Formula & System & Theory & Remark & Result \\
\hline
amorphous HfO$_{2}$ capacitor with TaN(001) electrodes and 4.8 excess O atoms per nm² & N atom (bonded to 5 Ta at 2.11 to 2.33 Å; in the electrode's outer plane) in a stack & LAK ΔSCF on r2SCAN geometries & atoms' shifts narrowly missed their lab check; one small model of the interface; the stack has a lower, rebuilt form & N 1s XPS peak position in binding energy (E$_{F}$ = 0, calibrated to one measured peak) 397.92 eV; N 1s binding energy shift relative to the average peak position in the electrode interior -0.05 eV \\
bare TiN(100) surface & N atom (bonded to 2 H and C, and to Ti of the surface) of intact adsorbed BuNH2, adsorbed at an areal density of 0.86/nm² & r2SCAN ΔSCF on r2SCAN+rVV10 geometries & its lab check passed, but had no case like this; the hole is probably overscreened in this small cell & BE(N 1s) relative to the Fermi edge with single-line experimental calibration 400.81 eV; XPS chemical shift of N 1s from the substrate component 3.60 eV; N 1s final-state shift vs. the substrate line 1.84 eV \\
bare monoclinic ZrO2(-111) & N atom (in C6H18N3Zr; bonded to 2 C and Zr, and to Zr of the surface; N-C 1.46 to 1.47 Å, N-Zr 2.22 Å, N-surface Zr 2.37 Å) of reacted Zr(NMe2)4 (split into C6H18N3Zr (on O and Zr) and C2H6N (on Zr)), coverage 0.75 per nm² & HSE06 ΔSCF on r2SCAN+rVV10 geometries & its lab check passed, but had no case like this; other products may be lower & E$_{B}$(N 1s) (adsorbate-free surface E$_{vac}$ = 0, calibrated to one experimental line) 402.92 eV \\
gaseous tetrakis(ethylmethylamido)hafnium (Hf(NEtMe)4) & N atom (bonded to 2 C and Hf; one of 4 alike), isolated-molecule calculation & PBEsol ΔSCF on r2SCAN+rVV10 geometries & its lab check passed, but lacked some of these elements & N 1s CEBE (vs. vacuum, calibrated to one measured line) 402.94 eV; N 1s XPS peak shift in binding energy, referenced to N with 3 bonded H neighbours in NH$_{3}$ vapour -2.58 eV \\
pristine (10$\bar{1}$0) facet of β-phase Si$_{3}$N$_{4}$ & surface N atom (bonded to 3 Si; 0.4 Å below the surface's top heavy atom; one of 12 alike) & PBEsol ΔSCF on r2SCAN+rVV10 geometries & its lab check passed, but had no case like this & N 1s CEBE (vs. vacuum, calibrated to one measured line) 404.07 eV; XPS chemical shift of N 1s from the substrate component 0.41 eV \\
silanol-terminated SiO$_{2}$ (α-cristobalite, (101) face) with 4.9 single ≡Si–OH sites per nm² & N atom (in C6H6N; bonded to H and C, and to Si of the surface) of the adsorbed product of the step OH* + aniline → NHPh* + H2O, adsorbed at an areal density of 0.61/nm² & r2SCAN ΔSCF on r2SCAN+rVV10 geometries & its lab check passed, but had no case like this; the product may have lower forms & E$_{B}$(N 1s) (adsorbate-free surface E$_{vac}$ = 0, calibrated to one experimental line) 404.35 eV \\
adsorbate-free Mo (110) facet & N atom (bonded to 2 C and Si, and to Mo of the surface; one of 2 alike) of intact adsorbed SiMe2(NMe2)2, adsorbed at an areal density of 0.89/nm² & PBEsol ΔSCF on r2SCAN+rVV10 geometries & its lab check passed, but had no case like this; at best metastable, as a reacted form is lower & BE(N 1s) relative to the Fermi edge with single-line experimental calibration 399.96 eV \\
hydroxylated ($\bar{1}$11) surface of monoclinic HfO$_{2}$ with 2.3 terminal and 2.3 bridging OH groups per nm² & N atom (bonded to 2 C and Hf; accepting an H bond from O) of intact adsorbed Hf(NEtMe)4, adsorbed at an areal density of 0.76/nm² & HSE06 ΔSCF on r2SCAN+rVV10 geometries & its lab check passed, but had no case like this & E$_{B}$(N 1s) (adsorbate-free surface E$_{vac}$ = 0, calibrated to one experimental line) 402.61 eV \\
adsorbate-free Ir (111) facet & N atom (in H3N2; bonded to 2 H and N, and to Ir of the surface) of the adsorbed product of the step N2H4 → NHNH2* + H* (N2H4 dissociates at a bond to H), adsorbed at an areal density of 0.98/nm² & PBEsol ΔSCF on r2SCAN+rVV10 geometries & the product may have lower forms & BE(N 1s) relative to the Fermi edge with single-line experimental calibration 400.82 eV \\
amorphous InGaZnO4 with 6.9 OH per nm² & N atom (bonded to 2 C and Hf; accepting an H bond from O; one of 2 alike) of intact adsorbed Hf(NMe2)4, coverage 0.86 per nm² & r2SCAN ΔSCF on r2SCAN+rVV10 geometries & its lab check passed, but had no case like this; one small patch, and a learned potential made the glass; the surface is metastable, as it has a lower form & E$_{B}$(N 1s) (adsorbate-free surface E$_{vac}$ = 0, calibrated to one experimental line) 402.50 eV \\
nitrided 4H-SiC(11$\bar{2}$0)/SiO$_{2}$ stack & N atom (bonded to 3 Si at 1.69 to 1.85 Å; 1.7 Å from the defect's centre; 0.8 Å into the 4H-SiC from the interface) at a Si dangling bond (backed by two C and one N) (charge +1; 0.9 Å into the 4H-SiC from the interface) in a stack & r2SCAN ΔSCF on HSE06 geometries & atoms' shifts narrowly missed their lab check; one small model of the interface & binding-energy separation between the N 1s core level and the 4H-SiC VBM (calibrated with one measured line) 397.50 eV \\
bare Ru(0001) & N atom (in C5H16NSi2; bonded to H and 2 Si, and to Ru of the surface) of reacted SiMe3(NHSiMe3) (split into C5H16NSi2 (on Ru) and CH3 (on Ru)), coverage 0.99 per nm² & PBEsol ΔSCF on r2SCAN+rVV10 geometries & its lab check passed, but had no case like this; other products may be lower & BE(N 1s) relative to the Fermi edge with single-line experimental calibration 398.03 eV \\
adsorbate-free Cu (111) facet & N atom (bonded to 2 C) of intact adsorbed 1,2,4-triazole, adsorbed at an areal density of 1.14/nm² & RPBE ΔSCF on r2SCAN+rVV10 geometries & its lab check passed, but had no case like this; a charge-transfer final state, so the main line may lie higher & BE(N 1s) relative to the Fermi edge with single-line experimental calibration 399.25 eV \\
adsorbate-free Rh (111) facet & N atom (bonded to 3 Rh of the surface) of adsorbed atomic N, adsorbed at an areal density of 1.01/nm² & PBEsol ΔSCF on r2SCAN+rVV10 geometries & - & BE(N 1s) relative to the Fermi edge with single-line experimental calibration 397.67 eV \\
amorphous Al$_{2}$O$_{3}$ bearing 7.2 OH groups per square nanometer & N atom (bonded to H and 2 C) of intact adsorbed imidazole, adsorbed at an areal density of 0.90/nm² & PBEsol ΔSCF on r2SCAN+rVV10 geometries & one small patch, and a learned potential made the glass; the surface is metastable, as it has a lower form & E$_{B}$(N 1s) (adsorbate-free surface E$_{vac}$ = 0, calibrated to one experimental line) 407.38 eV \\
bare NiAl(110) & N atom (bonded to O and Co, and to Ni and Al of the surface) of intact adsorbed Co(CO)3(NO), coverage 1.08 per nm² & PBEsol ΔSCF on r2SCAN+rVV10 geometries & its lab check passed, but had no case like this & BE(N 1s) relative to the Fermi edge with single-line experimental calibration 398.50 eV \\
adsorbate-free cubic-phase TaN(100) with structural distortion & N atom (bonded to 2 C and Si, and to Ta of the surface) of intact adsorbed SiMe3(NMe2), adsorbed at an areal density of 0.65/nm² & r2SCAN ΔSCF on r2SCAN+rVV10 geometries & its lab check passed, but had no case like this; the thin slab distorts; the surface is metastable, as it has a lower form; the slab is probably too thin, so it may be 0.4 eV off; at best metastable, as a reacted form is lower; the hole is probably overscreened in this small cell & BE(N 1s) relative to the Fermi edge with single-line experimental calibration 400.77 eV; XPS chemical shift of N 1s from the substrate component 2.35 eV; N 1s final-state shift vs. the substrate line 1.60 eV \\
bare RuAl(110) & N atom (in C8H24N4Ta; bonded to 2 C and Ta, and to Ru of the surface; one of 2 alike) of reacted Ta(NMe2)5 (split into C8H24N4Ta (on Al and Ru), C2H5N (on Al and Ru) and H (on Ru)), coverage 1.00 per nm² & PBEsol ΔSCF on r2SCAN+rVV10 geometries & its lab check passed, but had no case like this; other products may be lower & BE(N 1s) relative to the Fermi edge with single-line experimental calibration 398.70 eV \\
GaAs(110), with one OH on each top Ga and one H on each top As & N atom (in C6H18HfN3; bonded to 2 C and Hf; accepting an H bond from O; one of 3 alike) of the adsorbed product of the step O-H* + Hf(NMe2)4 → O-Hf(NMe2)3* + HNMe2, coverage 0.74 per nm² & PBEsol ΔSCF on r2SCAN+rVV10 geometries & its lab check passed, but had no case like this; the surface is metastable, as it has a lower form; the product may have lower forms & E$_{B}$(N 1s) (adsorbate-free surface E$_{vac}$ = 0, calibrated to one experimental line) 402.55 eV \\
AlN(0001) with NH$_{3}$ adsorbed on a quarter of the first-layer Al atoms and NH$_{2}$ on all the others & surface N atom (bonded to 3 H and Al; accepting an H bond from N, donating an H bond to F, donating 2 H bonds to N; level with the adsorbate-free surface's top heavy atom) beside reacted HF (split into F (on Al) and H (on N)), adsorbed at an areal density of 1.00/nm² & PBEsol ΔSCF on r2SCAN+rVV10 geometries & its lab check passed, but had no case like this; the slab has an unscreened polarization field; the slab's own field lowers the top's lines by roughly 0.55 eV against the substrate's; other products may be lower & E$_{B}$(N 1s) (adsorbate-free surface E$_{vac}$ = 0, calibrated to one experimental line) 403.96 eV; XPS chemical shift of N 1s from the substrate component 3.11 eV \\
adsorbate-free W (110) facet & N atom (bonded to N, and to 3 W of the surface; one of 2 alike) of intact adsorbed N2, adsorbed at an areal density of 0.88/nm² & PBEsol ΔSCF on r2SCAN+rVV10 geometries & its lab check passed, but had no case like this & BE(N 1s) relative to the Fermi edge with single-line experimental calibration 398.77 eV \\
uncovered (111) face of CoSi$_{2}$ with a terminal silicon–cobalt–silicon trilayer & N atom (bonded to N, and to Co of the surface) of intact adsorbed N2, adsorbed at an areal density of 0.91/nm² & RPBE ΔSCF on r2SCAN+rVV10 geometries & its lab check passed, but had no case like this & BE(N 1s) relative to the Fermi edge with single-line experimental calibration 400.27 eV \\
amorphous HfO2 on amorphous InGa3Zn2O8 & added N atom (bonded to 1 O at 1.49 Å, 2 Ga at 1.97 Å and 1 In at 2.31 Å; 6.7 Å into the amorphous InGa3Zn2O8 from the interface) at an O vacancy with added N (charge +1; 6.7 Å into the amorphous InGa3Zn2O8 from the interface) in a stack & r2SCAN ΔSCF on HSE06 geometries & atoms' shifts narrowly missed their lab check; one small model of the interface; includes a wider rearrangement of the stack & E$_{CL}$(N 1s) − E$_{VBM}$(a-InGa$_{3}$Zn$_{2}$O$_{8}$) on a binding-energy scale calibrated to one measured line 397.65 eV \\
gaseous tetrakis(diethylamido)hafnium (Hf(NEt2)4) & N atom (bonded to 2 C and Hf; one of 4 alike), isolated-molecule calculation & r2SCAN ΔSCF on r2SCAN+rVV10 geometries & its lab check passed, but lacked some of these elements & N 1s CEBE (vs. vacuum, calibrated to one measured line) 402.51 eV; N 1s XPS peak shift in binding energy, referenced to N with 3 bonded H neighbours in NH$_{3}$ vapour -3.01 eV; N 1s XPS shift due to initial-state effects, relative to N with 3 bonded H neighbors in NH$_{3}$ vapor -0.56 eV; N 1s BE shift due to final-state effects, referenced to N with 3 bonded H neighbors in NH$_{3}$ vapor -2.45 eV \\